DFT results

r2SCAN run on B19 PdTi (No. 51), (100)-plane biaxial strain: +1.2% finished: d_max from Pd to its first coordination shell = 2.919 Å, strain along the (100) plane normal = -1.194 %
PET-OMat-S (machine-learned potential) run on Co2CsP2 (No. 139), uniaxially strained by +1.6% along [001] finished: lowest optical-branch frequency at the BZ center (negative for an imaginary mode) = 60.64 cm⁻¹
PET-OMAD-S (machine-learned potential) run on In7P4Sb3 (No. 160) finished: average volume per atom = 29.1 Å^3/atom
vdW-DF run on Cd2RuTa3 (No. 123) finished: formation energy per atom = 0.11 eV per atom
PBEsol run on ZrNb3 (Fm-3m) finished: N(E) within ~0.2 eV of E_F = 1.669 states/eV per atom, mean Fermi velocity ⟨v_F⟩ = 4.499 10⁵ m/s, Drude ħω_p (rms average over x, y and z) = 7.970 eV, mean ρ_0 × λ over crystal directions = 4.113 10⁻¹⁶ Ω m²
HSE06 run on HfBaAs2O8 (No. 12) finished: computed energy band gap = 6.10 eV
r2SCAN run on Cd2Mg2KAs3 (No. 166) finished: electron effective mass = 0.07 m_e
PBEsol run on Sn2CdPbTe4 (No. 10), uniaxially strained by -0.8% along [001] finished: E_strained − E_unstrained = 0.274 meV per atom, uniaxial stress σ (positive in tension) = -0.356 GPa
LDA run on PbGa2MgN4 (No. 121) finished: computed energy band gap = 0.91 eV
TPSS run on Ag3Cu2Mg3 (No. 189) finished: N(E) within ~0.2 eV of E_F = 0.326 states/eV per atom
r2SCAN run on Sr2CoPdN (P4/mmm) finished: lattice parameter a = 5.376 Å, lattice parameter c = 3.486 Å, D_calc = 5.843 g/cm3, ⟨d_NN⟩ = 2.413 Å, mean interatomic distance between strontium and its 2 nearest neighbouring atoms = 2.688 Å
r2SCAN run on Al2Ga3As4Sb (No. 160) finished: lattice parameter a = 4.082 Å, lattice parameter c = 50.05 Å, D_calc = 4.723 g/cm3, ⟨d_NN⟩ = 2.474 Å